IrRhAl4(010) surface [C2/m, No. 12], 3.6 Å film by HSE06 (remark: doubtful: it includes the strain energy of another functional's geometry) => surface energy 1.92 J m-2
Y2Sc3GaN6 [C2/m, No. 12], neutral O at an interstitial site, 36-atom cell, from the pure elements by MACE-MPA-0 (machine-learned potential) => defect formation energy -0.73 eV
Y2AgGa9 [P4/mmm, No. 123], neutral Y-site vacancy, 24-atom cell, from the pure elements by HSE06 (remark: doubtful: it includes the strain energy of another functional's geometry) => defect formation energy 2.82 eV
FrRbMnF5 [Pmmm], Fe substituting for Mn, 1 in 4 by r2SCAN+rVV10 => total spin moment m_s of the cell 1 μ_B, highest spin moment of any atom 4.121 μ_B
GeSeTe [P21/m, No. 11], ultrathin sheet, 1 layer by rVV10 => E_vac − E_VBM 4.80 eV
SrLaRh2N2 [P-4m2, No. 115], neutral Sr-site vacancy, 24-atom cell, from the pure elements by r2SCAN (remark: doubtful) => defect formation energy 4.11 eV
scheelite-type EuMoO4(001) surface, 8.6 Å film by r2SCAN => highest spin moment of any atom 6.692 μ_B
ScZr4N5(110) surface [I4/m, No. 87], 10.1 Å film by LDA => vacuum work function 2.80 eV
ZrVO4F [C2/m, No. 12], neutral Zr on the vanadium site, 28-atom cell by r2SCAN => average nearest-neighbor outward relaxation at the defect site 0.211 angstrom, maximum host-atom displacement 0.410 angstrom
La3Rh2NiSn3(10-10) surface [P-62m, No. 189], 19.4 Å film by PET-OMat-S (machine-learned potential) => surface energy 0.91 J m-2
Mn2Ge [P-62m] by r2SCAN => bulk modulus K 121 GPa
K2AlF6(11-20) surface [P-3m1, No. 164], 11.2 Å film by HISS (remark: doubtful: it includes the strain energy of another functional's geometry) => surface energy 0.21 J m-2